First-principles data

Task: estimate the DFT-r2SCAN result for Na3ScTi2Se6 (space group C2/m).
Answer: conduction-band effective mass 1.10 m_e

Q: What does DFT-r2SCAN give for Ag2 Cl8 Mg3 (space group C2/m)?
A: The conduction-band effective mass is 0.41 m_e.

Task: estimate the r²SCAN+rVV10 result for As5 I1 Te7 (space group Cm).
Answer: conduction-band effective mass 0.22 m_e

Task: estimate the r²SCAN+rVV10 result for As1 Ca2 Cl1 (space group C2/c).
Answer: conduction-band effective mass 0.47 m_e

Task: estimate the DFT-r2SCAN result for CaMnOS (space group P63mc).
Answer: conduction-band effective mass 2.40 m_e

Q: What does r²SCAN+rVV10 give for Ba2 S6 U1 Y1 (space group P2₁/c)?
A: The conduction-band effective mass is 4.40 m_e.

Q: What does r²SCAN+rVV10 give for Cl6 Cs1 Nb1 Tl1 (space group C2/c)?
A: The conduction-band effective mass is 9.20 m_e.

Task: estimate the DFT-r2SCAN result for H6 Ni1 Sr2 (space group Cmce).
Answer: conduction-band effective mass 0.51 m_e

Task: estimate the r²SCAN+rVV10 result for Rb2TaBr4F2 (space group C2/m).
Answer: conduction-band effective mass 16.00 m_e

Task: estimate the DFT-r2SCAN result for Pu2Ti2O7 (space group C2/m).
Answer: conduction-band effective mass 6.60 m_e

Task: estimate the r²SCAN+U result for PdCr2O6 (space group Pnnm).
Answer: conduction-band effective mass 12.00 m_e

Q: What does r²SCAN+rVV10 give for Hg3 Rb2 Se4 (space group Ibam)?
A: The conduction-band effective mass is 0.22 m_e.

Q: What does DFT-r2SCAN give for Ba8 Bi4 O17 (space group I4mm)?
A: The conduction-band effective mass is 0.61 m_e.

Q: What does DFT-r2SCAN give for RaSr2In6O12 (space group P-6)?
A: The conduction-band effective mass is 0.26 m_e.

Task: estimate the DFT-r2SCAN result for Al1 N1 (space group R3m).
Answer: conduction-band effective mass 0.48 m_e

Q: What does r²SCAN+rVV10 give for C₁₁H₁₆O₅ (space group P1̄)?
A: The conduction-band effective mass is 13.00 m_e.

Task: estimate the r²SCAN+U result for Mn1 Ni1 O6 Y2 (space group C2/m).
Answer: conduction-band effective mass 2.00 m_e

Task: estimate the DFT-r2SCAN result for Mg2AsN3 (space group Cmc21).
Answer: conduction-band effective mass 0.30 m_e

Q: What does DFT-r2SCAN give for Cs2KRuF6 (space group Fm-3m)?
A: The conduction-band effective mass is 15.00 m_e.

Task: estimate the DFT-r2SCAN result for Al1 H5 Sr1 (space group Pbcm).
Answer: conduction-band effective mass 0.63 m_e

Q: What does DFT-r2SCAN give for Li4 Pa3 S8 (space group C2)?
A: The conduction-band effective mass is 36.00 m_e.

Q: What does r²SCAN+rVV10 give for CaYbInS4 (space group Pnma)?
A: The conduction-band effective mass is 11.00 m_e.

Q: What does r²SCAN+rVV10 give for Bi2AlS4Cl (space group C2/m)?
A: The conduction-band effective mass is 0.38 m_e.

Task: estimate the r²SCAN+rVV10 result for Cl6 Hg3 S2 Zr1 (space group P3̄m1).
Answer: conduction-band effective mass 1.20 m_e

Q: What does r²SCAN+U+rVV10 give for Br6 K2 W1 (space group I4/m)?
A: The conduction-band effective mass is 1.30 m_e.

Q: What does r²SCAN+rVV10 give for Be1 Cd3 Se4 (space group P4̄3m)?
A: The conduction-band effective mass is 0.15 m_e.

Task: estimate the r²SCAN+rVV10 result for I6 Li2 Nb1 (space group R3̄).
Answer: conduction-band effective mass 1.50 m_e

Task: estimate the r²SCAN+rVV10 result for CsInTe2 (space group C2/c).
Answer: conduction-band effective mass 0.26 m_e

Q: What does DFT-r2SCAN give for CaB3O5(OH) (space group Pna21)?
A: The conduction-band effective mass is 0.68 m_e.

Q: What does r²SCAN+rVV10 give for P1 Pb1 Se4 Tl1 (space group Pna2₁)?
A: The conduction-band effective mass is 0.41 m_e.

Task: estimate the DFT-r2SCAN result for Mg1 O10 P2 Sb2 (space group P1).
Answer: conduction-band effective mass 0.68 m_e

Task: estimate the DFT-r2SCAN result for Am2 O8 P2 Sr1 (space group R3̄m).
Answer: conduction-band effective mass 0.40 m_e